DFT results

Task: estimate the DD-PBE0 result for the Cl_O defect in a-In-Zn-O (In/Zn = 2/1) (O site, host bond lengths O–Zn 1.87 Å, O–In 2.04 Å, O–Zn 2.05 Å, Fermi energy at the conduction-band edge, μ referenced to ½Cl₂ and ½O₂) (remark: a learned potential made the glass; not checked against measurements; one site in one model; includes a lasting rearrangement of the glass).
Answer: formation energy (charge +1) 0.39 eV